Formula & Symmetry & System & Method & ⁹Be isotropic hyperfine interaction constant a [MHz] & ⁹Be anisotropic hyperfine parameter b (A∥ = a + 2b) [MHz] & Quadrupole interaction constant eQV_zz/h for ⁹Be [MHz] & η & Integrated spin magnetization in the atom's Voronoi volume [electrons] & s contribution to the site's PAW-sphere spin magnetisation [electrons] \\
\hline
wurtzite GaN & P63mc & Be on Ga's site next to Be on Ga's site, charge -1, spin 1/2, about Cs symmetry, nucleus: Be with 3 N at 1.70 to 1.72 Å, part of the defect, 2.71 Å from the atom with the most spin & DFT-HSE06 & 1.29 & -0.61 & 2.13 & 0.04 & 0.011 & -0.001 \\
4H-carborundum & - & Hᵢ–Be_Si complex, 4H polytype, charge 0, spin 1/2, on the quasi-cubic site of Si, about C1 symmetry, nucleus: Be with 1 H at 1.65 Å and 3 C at 1.74 to 1.93 Å, part of the defect, 1.93 Å from the atom with the most spin & DFT-HSE06 & 5.57 & -1.78 & 1.96 & 0.81 & 0.050 & -0.003 \\
β-gallium sesquioxide & - & Hᵢ–Be_Ga complex, charge +1, spin 1/2, on the Ga site with 4 O at a mean 1.84 Å, about C1 symmetry, nucleus: Be with 4 O at 1.58 to 1.79 Å, part of the defect, 1.73 Å from the atom with the most spin & DFT-HSE06 & 2.81 & -1.20 & -0.87 & 0.89 & -0.006 & -0.002 \\